Ca3HfSn2N6 [C2/m]
functional: MS0
heat of formation: -0.84 eV/atom